Simulation summary

Crystal, Symmetry, Case, Functional, Remark, Result
monoclinic HfO2, P21/c, "S on O's site, on the O site with 3 Hf neighbours at a mean 2.08 Å, net spin 0 μB at charge +6 and 1 μB at charge +5, in a metastable form at charge +6", r²SCAN, it has rearranged away from the named sites; the same atoms are lower as another defect; one charge is never the lowest (negative U); an unsure charge correction; the host also self-traps holes; such energies were too low in their lab check, vertical photoionization energy for hole emission from charge state +6 2.76 eV
low quartz (SiO2), -, "missing oxygen atom next to a sulfur substitutional on oxygen (VO–SO), total spin moment of 1 μB in the -1 charge state and 0 μB in the -2 charge state, with a metastable structure in the -1 charge state", HISS, the same atoms are lower as another defect; it has rearranged away from the named sites; such values missed their lab check, "E_abs for electron photoemission to the conduction band from q = -2 (vertical) 4.45 eV; vertical transition energy for radiative hole capture, initial charge state -2 4.53 eV"